Computed values

FeCrSiGe [P2_1], +1% (100) biaxial strain by WC → density of states within about 0.2 eV of the Fermi level 0.867 states/eV per atom, spin polarisation near the Fermi level -13.51 %, largest spin moment on one atom 0.707 μB
Hf2Zr2AuCu [C2/m] by LDA → density of states within about 0.2 eV of the Fermi level 0.552 states/eV per atom
VWS2Se2, free-standing 2D crystal, in-plane uniaxial ε = +4%, ⊥ shortest lattice translation, other dimensions kept constant by GGA-PBE → density of states within about 0.2 eV of the Fermi level 0.529 states/eV per atom
sudburyite (palladium antimonide) [P6_3/mmc] by r²SCAN → density of states within about 0.2 eV of the Fermi level 0.448 states/eV per atom, mean Fermi velocity 7.932 10⁵ m/s
PtNi2Cu4 [R3m] by GGA-PBEsol → density of states within about 0.2 eV of the Fermi level 0.678 states/eV per atom
Co3Au3Sn2 [Pmm2] by GGA-PBE → density of states within about 0.2 eV of the Fermi level 1.079 states/eV per atom, spin polarisation near the Fermi level -60.98 %, largest spin moment on one atom 1.435 μB
WReS2Se2, sheet by rSCAN → density of states within about 0.2 eV of the Fermi level 0.430 states/eV per atom
Sn2Si2Ge3C [Cm], +3% (100) biaxial strain by GGA-PBE → density of states within about 0.2 eV of the Fermi level 0.193 states/eV per atom, energy relative to the unstrained cell 16.95 meV/atom, mean in-plane stress, positive in tension 3.888 GPa
VNbC2 [P-6m2] by r²SCAN → density of states within about 0.2 eV of the Fermi level 0.486 states/eV per atom, mean Fermi velocity 3.442 10⁵ m/s, spin polarisation near the Fermi level 8.66 %, largest spin moment on one atom 0.852 μB
Gd2SeP [R-3m], (0001)-plane biaxial strain: +1.5%, cell clamped out of plane by GGA-PBE (remark: doubtful) → density of states within about 0.2 eV of the Fermi level 0.589 states/eV per atom
Ge2BiGaTe5 [P3m1], +3% axial strain in the [1-100] direction by LDA (remark: doubtful: the cells may differ in a second way, such as a distortion that only some of them made, so their differences needn't come from the stated change) → density of states within about 0.2 eV of the Fermi level 0.329 states/eV per atom
Cu2MnGaSe4 [I-4] by LDA → density of states within about 0.2 eV of the Fermi level 0.313 states/eV per atom, spin polarisation near the Fermi level 99.89 %, largest spin moment on one atom 4.209 μB
In2BAs3 [P3m1], -0.5% axial strain in the [0001] direction by GGA-PBEsol → density of states within about 0.2 eV of the Fermi level 0.066 states/eV per atom, energy relative to the unstrained cell 0.273 meV/atom, uniaxial stress, positive in tension -0.662 GPa
rock-salt yttrium bismuthide by GGA-PBEsol → density of states within about 0.2 eV of the Fermi level 0.152 states/eV per atom, mean Fermi velocity 7.378 10⁵ m/s
Na4PNI2 [P3m1] by GGA-PBE → density of states within about 0.2 eV of the Fermi level 0.222 states/eV per atom
AlB3N2P2 [P3m1], -1.2% (0001) biaxial strain by r²SCAN → density of states within about 0.2 eV of the Fermi level 0.153 states/eV per atom
ZrTaF6 [Fm-3m] by r²SCAN → density of states within about 0.2 eV of the Fermi level 0.853 states/eV per atom, elastic constant C11 270.9 GPa, elastic constant C12 22.81 GPa, elastic constant C44 -7.25 GPa
HfTe2 (hafnium ditelluride), free-standing 2D crystal, same cell size and shape as VTe2 by GGA-PBE (remark: doubtful) → density of states within about 0.2 eV of the Fermi level 0.592 states/eV per atom
Mn6RuPtN2 [P4/mmm], -1.5% biaxial strain in the (001) plane by GGA-PBE (remark: doubtful) → density of states within about 0.2 eV of the Fermi level 0.862 states/eV per atom, spin polarisation near the Fermi level 28.56 %, largest spin moment on one atom 3.022 μB
Ir [Im-3m] by GGA-PBEsol → density of states within about 0.2 eV of the Fermi level 2.018 states/eV per atom, mean Fermi velocity 3.464 10⁵ m/s, spin polarisation near the Fermi level -9.44 %, largest spin moment on one atom 0.358 μB, energy relative to the fcc structure 678.6 meV/atom
LaRu3Sn2 [P6/mmm] by PBE+rVV10L → density of states within about 0.2 eV of the Fermi level 1.102 states/eV per atom, spin polarisation near the Fermi level -15.94 %, largest spin moment on one atom 0.346 μB
CdZrO2Se [P4/mmm] by GGA-PBEsol → density of states within about 0.2 eV of the Fermi level 0.225 states/eV per atom
Ag2Cd [I4/mmm] by r²SCAN → density of states within about 0.2 eV of the Fermi level 0.272 states/eV per atom
L10 NiFe by GGA-PBE → density of states within about 0.2 eV of the Fermi level 0.637 states/eV per atom, mean Fermi velocity 4.637 10⁵ m/s, spin polarisation near the Fermi level -46.49 %, largest spin moment on one atom 2.658 μB [observed: Fe0.5Ni0.5 (alloy, Fm-3m): ordered moment 2.6 μB (for Fe, neutron diffraction and magnetometry)]